Calculated properties

Q: What does DFT (r2SCAN) give for a neutral Nb vacancy in TiNbC [P3m1] (27-atom cell)?
A: The D(E) averaged from about 0.4 eV below to about 0.4 eV above EF is 0.746 states/eV per atom.

Q: What does DFT-PBEsol give for the trigonal lithium hexafluorozirconate (10-10) surface (d_slab = 8.6 Å)?
A: The γ_surf is 0.28 J m-2.

Task: estimate the DFT-PBEsol result for the orthorhombic osmium diboride (100) surface [Pmmn, #59] (d_slab = 8.6 Å).
Answer: γ_surf 2.74 J m-2

Q: What does DFT-PBEsol give for WN [P63mc]?
A: The lattice parameter a is 2.890 Å and the lattice constant c is 6.412 Å.

Q: What does HSE06@PBE give for the gold(III) oxide (010) surface [Fdd2, #43] (d_slab = 12.8 Å)?
A: The calculated E_gap is 1.28 eV.

Task: estimate the DFT (r2SCAN) result for the AsO6PbSb (11-20) surface [P312, #149] (d_slab = 10.4 Å) (remark: doubtful: it includes the strain energy of another functional's geometry).
Answer: γ_surf 0.93 J m-2

Q: What does PBEsol+D3(BJ) give for the (110) surface of rock-salt BaS [Fm-3m] (6.8 Å film)?
A: The IP is 3.50 eV.
Experimentally, BaS (cubic, Fm-3m) has an ionisation energy of 4.9 eV (298 K, photoelectric threshold).

Q: What does DFT-PBEsol give for a (111) film of silver (≈10 Å thick, Ag → Al substitution at the outermost Ag sites)?
A: The D(E) averaged from about 0.2 eV below to about 0.2 eV above EF is 0.400 states/eV per atom.